An O atom (bonded to 2 In and 1 Ga; to 2 In, 1 Ga and 1 Zn without the defect; 3.37 Å from the defect) at an O vacancy (charge +2; the missing O was bonded to 2 In and 1 Ga; nearest metals Ga at 2.1 Å, In at 2.4 Å, In at 2.8 Å, Ga at 3.5 Å and In at 3.8 Å) in amorphous InGaZnO4 cooled from the melt at 270 K/ps was studied in HSE06 on r2SCAN geometries (remark: such values missed their lab check; a learned potential made the glass; includes a lasting rearrangement of the glass; the sign means little, as η is near 1), where its ¹⁷O C_Q equals -5.12 MHz.